DFT results

When Mg3NSb [Pm-3m] (+0.8% biaxial strain in the (001) plane) is calculated with SevenNet-0 (machine-learned potential), the strain energy per atom is 0.777 meV per atom and the direction-averaged in-plane stress σ_ip (positive for tension) is 0.918 GPa.

We ran optB88-vdW on AlN [F-43m, cubic] (under biaxial strain of +1% in the (001) plane) and found that its strain energy per atom is 1.736 meV per atom and its direction-averaged in-plane stress σ_ip (positive for tension) is 2.562 GPa.

When Si6CSn2Ge3 [C2, monoclinic] (under biaxial strain of +1.6% in the (001) plane) is calculated with BEEF-vdW, the strain energy per atom is 5.041 meV per atom and the direction-averaged in-plane stress σ_ip (positive for tension) is 2.366 GPa.

We ran WC on ordered Mg0.5Zn0.5O [Cmmm, orthorhombic] (+1% biaxial strain parallel to (001), zero out-of-plane strain) and found that its strain energy per atom is 1.859 meV per atom and its direction-averaged in-plane stress σ_ip (positive for tension) is 2.314 GPa.